First-principles data

Q: What does r²SCAN give for Cl diffusion along the coherent interface of Ir(111) with Ru(0001) (1:1 lattice match, 0° rotation, strains of 0.5% and 0.5% in Ru) (remark: this method missed its lab check; an idealized interface; the defect probably lies lower away from the interface)?
A: The activation energy in the easiest direction minus the bulk value is 0.29 eV and the Q_gb,min − Q_bulk + E_seg is -0.21 eV.

Task: estimate the PBEsol on r²SCAN geometries result for substitutional Pt on the Ti site in amorphous Ti42Si8N50 (mean across local environments, one per site) (remark: not checked against measurements; a learned potential made the glass).
Answer: substitution energy relative to bulk Pt and bulk Ti 3.06 eV

Task: estimate the r²SCAN result for an added P atom in a-NbN (seeded in the largest open-volume sites and relaxed, site-averaged) (remark: a learned potential made the glass).
Answer: Bader charge of P at rest -0.56 e, V_B(P), relaxed site 17.0 Å³, P magmom, relaxed site 0 μ_B and nearest-neighbour distance from P at its equilibrium position 2.10 Å

Q: What does HSE06 on r²SCAN geometries give for titanium interstitial in hydrogenated SiCN glass, 39 at.% hydrogen (ensemble mean over amorphous models, lowest-energy site in each) (remark: not checked against measurements; the glass is a bond-switching model)?
A: The transition level ε(0/+) measured from the VBM is 2.65 eV.

Q: What does ωB97M-V//ωB97X-D3(BJ) give for the vapor-phase ligand metathesis of SiH2I2 with Ga(CH3)3 giving SiHI2CH3 and GaH(CH3)2 (remark: not checked against measurements)?
A: The heat of reaction ΔH at 298 K is -25.4 kJ mol⁻¹, the Δ_rG(100 °C, 1 bar) is -26.7 kJ mol⁻¹, the Δ_rG(200 °C, 1 bar) is -27.4 kJ mol⁻¹, the Δ_rG(300 °C, 1 bar) is -28.3 kJ mol⁻¹ and the Δ_rG(400 °C, 1 bar) is -29.2 kJ mol⁻¹.

Task: estimate the PBEsol result for the Mn_In defect in cubic In2O3 (site In (C2), q = +2, 2 unpaired spins).
Answer: Mn–O interatomic distance (4 closest O neighbours) 1.84 Å, Mn–O stretching force constant for the 4 nearest O neighbors 5.7 eV/Å², manganese–oxygen separation for the 5th to 6th closest neighbouring oxygen atoms 2.10 Å and bond-stretching force constant k between Mn and its 5th through 6th closest O atoms 0.2 eV/Å²

Q: What does PBEsol give for a single Zn adatom on W(211)?
A: The nearest-neighbour distance to W at the preferred adsorption site is 2.58 Å, the adsorption height at the most stable site, measured from the clean surface's topmost atom is 1.25 Å, the Bader charge q in the most favorable site is -0.08 e and the absolute Hirshfeld spin moment of the adatom at its most stable site is 0.00 μ_B.

Task: estimate the r²SCAN result for vacancy-mediated migration of Ta in cubic Al1 Sc1 (Pm-3m, No. 221) (substituting for Al, as a complex with a vacant Al site).
Answer: net atomic charge of Ta from Bader analysis, lowest-energy state -1.28 e, magnetic moment of Ta in the lowest-energy state 0 μ_B, ground-state relaxation volume 2.5 Å³, shortest Ta-Sc distance in the lowest-energy state 2.93 Å and shortest Ta-Al distance in the lowest-energy state 3.23 Å

Q: What does r²SCAN give for intergranular diffusion of Ti along the Σ5 (210)[001] symmetrical tilt boundary in fcc Cu (remark: this method missed its lab check)?
A: The diffusion barrier of the Ti_CuV_Cu pair along [001] is 1.02 eV, the titanium interstitial or interstitialcy migration barrier in the [001] direction is 1.43 eV and the titanium interstitial or interstitialcy migration barrier in the [1-20] direction is 1.43 eV.

Q: What does PBEsol give for the band of the bend of CH bonded to two C and Hf (the 2nd highest in wavenumber of 6 such; 2 modes per cell) at the reacting site before the step O-Hf(C5H5)2Cl* + H2O → O-Hf(C5H5)2(OH)* + HCl (earlier: HfCp2Cl2 binds at O-H and loses Cl as HCl) on α-cristobalite SiO2(101) surface with 4.9 single silanol groups per nm² (slab model with a cell area of 1.6 nm²) (remark: such values missed their lab check in r2SCAN+rVV10)?
A: The harmonic freq. (intensity-weighted avg.) is 1229 cm⁻¹.

Task: estimate the r²SCAN+rVV10 on rescaled PBEsol geometries result for the (153) surface of TiN (Fm-3m) (unreconstructed, vicinal to Ti-ended (111), lowest-energy edge termination in PBEsol at midway chemical potentials, whose least coordinated atom is Ti with 3 neighbours, with 1 more N atom per period than the crystal and its terraces would have) (remark: not checked against measurements; run without spin, though a magnetic state lies lower).
Answer: surface energy (chemical potentials midway between the pure elements' limits) 3.25 J/m²

Task: estimate the HISS result for a H_i-Si_Al pair in alpha-Al2O3 (R-3c, No. 167) (net magnetization 1 μB (q = +1), 0 μB (q = 0), metastable geometry for q = +1) (remark: one charge is never the lowest (negative U); such values missed their lab check).
Answer: classical (Franck-Condon) emission energy for radiative electron capture at charge +1 1.67 eV, vertical electron photoionization energy of the defect in charge state 0 7.21 eV, vertical emission energy for radiative hole capture at charge state 0 2.23 eV and vertical valence-band-to-defect transition energy, initial charge +1 7.78 eV

Q: What does HSE06 on r²SCAN geometries give for an O atom (bonded to 3 In and 1 Ga; 3.08 Å from the defect) at interstitial H (charge -1; as a hydroxyl; nearest metals Ga at 2.3 Å, In at 2.3 Å, In at 2.6 Å, In at 2.9 Å and Ga at 2.9 Å) in amorphous In-Ga-Zn-O (In:Ga:Zn = 3:2:1) (remark: such values missed their lab check; a learned potential made the glass; it may ionize in a larger cell; metals trap two of the electrons, and in HSE06 such forms are almost never as stable as charge +1)?
A: The ¹⁷O quadrupolar coupling constant C_Q is 2.84 MHz.

Task: estimate the r²SCAN-D4/SMD//B3LYP-D4 result for Si-Si bond breaking in SiHF-Si by HF/H3O⁺ in water, edge site, ten-atom Si cage with H termination, (100)-face cluster model (explicit solvation by 3 extra waters, 1 molar etchant in preassociated form, associative channel) (remark: this method missed its lab check; the change with temperature is unreliable; B3LYP-D4 and ωB97M-V disagree, so the saddle may be misplaced).
Answer: log10 of the pseudo-first-order Eyring rate constant per bond in s⁻¹ at 80 °C and 1 mol/L preassociated etchant -3.6

Task: estimate the r²SCAN+rVV10 result for a Pca2_1 ZrO2 (100) slab in vacuum (6 cation layers) (polar axis [001], bare (1×2) slab, 2 Nd on Zr sites and 1 oxygen vacancy per 51 Å², dopants in the 2nd cation layer) (remark: not checked against measurements).
Answer: mean change on doping in the bond vectors of cation layer 1, counted from the face near the dopants 0.47 Å, mean change on doping in the bond vectors of cation layer 2, counted from the face near the dopants 0.42 Å, mean change on doping in the bond vectors of cation layer 3, counted from the face near the dopants 0.13 Å, mean change on doping in the bond vectors of cation layer 4, counted from the face near the dopants 0.05 Å, mean change on doping in the bond vectors of cation layer 5, counted from the face near the dopants 0.03 Å and mean change on doping in the bond vectors of cation layer 6, counted from the face near the dopants 0.02 Å

Q: What does RPBE//rev-vdW-DF2 give for the reaction Al(CH3)I* → AlI* + CH3* on Al/Cu-terminated η2-CuAl(001) (axes b < c < a)?
A: The activation energy (E_a) relative to the adsorbed reactant state is 0.61 eV.